First-principles data

- ScInSn [Cmcm]: Eliashberg theory (on r2SCAN's linear response, with PBEsol's spin-orbit correction) Sommerfeld constant from r2SCAN with any spin-orbit coupling correction included 5.90 mJ/(mol K²), anisotropic Migdal–Eliashberg critical temperature Tc (r²SCAN, SOC-corrected where applicable) 0.5 K, electron-phonon coupling constant 0.44, superconducting Tc within the isotropic approximation to Eliashberg theory 0.4 K, r2SCAN London penetration depth λL in the clean limit, including any SOC correction 51 nm, r2SCAN superconducting coherence length in the clean limit, including any spin-orbit correction 1316 nm